Simulation summary

crystal  space group  system  functional  remark  result
Ca2Ga2O5  Ima2, No. 46  Ga-site Co (4-fold site), 25% Co  PBEsol+SOC  -  total spin magnetic moment of the cell 3.995 μB; largest local spin magnetic moment μ_spin 2.758 μB; highest atom-resolved orbital moment m_L in absolute value 0.139 μB
Rb2Zn2OS2  C2/m, No. 12  neutral Zn vacancy defect, 28-atom cell  r2SCAN+D3(BJ)  -  total spin magnetic moment of the cell 1.96 μB; largest local spin magnetic moment μ_spin 0.715 μB
CaAgRhH6  F-43m, No. 216  neutral H vacancy defect, 72-atom cell  DFT (PBEsol)  doubtful: the moment doesn't fit the electron count, so bands are partly filled on this k-mesh  total spin magnetic moment of the cell 0.556 μB; largest local spin magnetic moment μ_spin 0.076 μB
chalcopyrite silver aluminium sulfide  I-42d, No. 122  Ag-site Sn, 1 in 8  BEEF-vdW  doubtful  total spin magnetic moment of the cell 0.334 μB; largest local spin magnetic moment μ_spin 0.094 μB
CoAg2Al2  I4mm, No. 107  Al-site Cd (12-fold site), 1 in 10  DFT (PBEsol)  doubtful  total spin magnetic moment of the cell 0.000 μB
calcite-type iron borate  R-3c, No. 167  Fe-site Zn, 1 in 8  DFT (PBEsol)  -  total spin magnetic moment of the cell 3.999 μB; largest local spin magnetic moment μ_spin 3.773 μB
K2Li2SeTe  P4mm, No. 99  Te-site Sb, 1 in 4  DFT-LDA  doubtful  total spin magnetic moment of the cell 0.320 μB; largest local spin magnetic moment μ_spin 0.077 μB
γ-silicon nitride  -  Si-site Rh (4-fold site), 4.17% Rh  DD-RSH-CAM  -  total spin magnetic moment of the cell 1 μB; largest local spin magnetic moment μ_spin 0.575 μB
C15 YbRh2  -  Rh-site Ir, 1 in 16  r2SCAN meta-GGA  doubtful; 4f moments left out  total spin magnetic moment of the cell 2.15 μB
SeO2 (selenium dioxide)  P212121, No. 19  O-site Cl (1-fold site), 1 in 16  r2SCAN+D3(BJ)  -  total spin magnetic moment of the cell 1 μB; largest local spin magnetic moment μ_spin 0.230 μB
Na4TiO4 (sodium orthotitanate)  P-1, No. 2  neutral Na vacancy defect (site 2 of 4), 36-atom cell  r2SCAN meta-GGA  -  total spin magnetic moment of the cell 1 μB; largest local spin magnetic moment μ_spin 0.328 μB
BiAlO3  P4mm, No. 99  Al-site Ti, 1 in 8  DFT (PBEsol)  doubtful  total spin magnetic moment of the cell 0.407 μB; largest local spin magnetic moment μ_spin 0.211 μB
chalcopyrite cadmium silicon arsenide  I-42d, No. 122  Cd-site Sc, 1 in 8  r2SCAN+D3(BJ)-ATM  doubtful: the moment doesn't fit the electron count, so bands are partly filled on this k-mesh  total spin magnetic moment of the cell 0.852 μB; largest local spin magnetic moment μ_spin 0.378 μB
delafossite CuInO2  R-3m  Fe substituting for In, 1 in 7  Hartree-Fock  -  total spin magnetic moment of the cell 5 μB; largest local spin magnetic moment μ_spin 4.649 μB
Zr4V2C3N3  P3m1  Co substituting for V (next to 6 N), 1 in 6  DFT (PBEsol)  doubtful  total spin magnetic moment of the cell 2.722 μB
GaAl6As7  R3, No. 146  neutral Al vacancy defect (site 1 of 2), 56-atom cell  r2SCAN+rVV10  -  total spin magnetic moment of the cell 3 μB; largest local spin magnetic moment μ_spin 0.329 μB
CsCrTe2  R3m, No. 160  neutral Te vacancy defect (site 1 of 2), 28-atom cell  DFT-LDA  -  total spin magnetic moment of the cell 23 μB; largest local spin magnetic moment μ_spin 3.805 μB
alpha-gallium(III) oxide  R-3c, No. 167  Ga-site Re, 1 in 16  DFT-LDA  -  total spin magnetic moment of the cell 2.074 μB
Y6IrO12  R-3, No. 148  neutral O vacancy defect (next to 4 Y), 38-atom cell  r2SCAN+rVV10  -  total spin magnetic moment of the cell 4 μB; largest local spin magnetic moment μ_spin 1.034 μB
reidite (ZrSiO4)  I41/a  Mg substituting for Zr, 1 in 8  r2SCAN+D3(BJ)  -  total spin magnetic moment of the cell 2 μB; largest local spin magnetic moment μ_spin 0.177 μB
W3MoS5Te3  Cm, No. 8  neutral W on the Te site (site 3 of 3), 24-atom cell  rVV10  doubtful  total spin magnetic moment of the cell 0.156 μB; largest local spin magnetic moment μ_spin 0.050 μB
monoclinic strontium orthosilicate  -  Si-site Cu, 1 in 4  r2SCAN+rVV10  -  total spin magnetic moment of the cell 3 μB; largest local spin magnetic moment μ_spin 1.049 μB
ZnO2 (zinc peroxide)  Pa-3, No. 205  Zn-site Fe, 12.5% Fe  r2SCAN meta-GGA  -  total spin magnetic moment of the cell 4 μB; largest local spin magnetic moment μ_spin 3.592 μB
InAl5As5Sb  Cm, No. 8  neutral As vacancy defect (site 2 of 5), 36-atom cell  r2SCAN meta-GGA  doubtful  total spin magnetic moment of the cell 0.500 μB; largest local spin magnetic moment μ_spin 0.062 μB